At the RPBE level, Ru self-diffusion along the coincidence interface of Ru(0001) with Al-terminated α-Al2O3(0001) (3:1 surface unit cells, twist angle 30°, in-plane strain in Al2O3 of -1.6% and -1.6%) (remark: the same calculation in r2SCAN missed its lab check; an idealized interface; not relaxed in its magnetic state; the cell's two interfaces act on each other across the thin layer) shows a vacancy formation energy E_v^f (Ru) of 1.06 eV.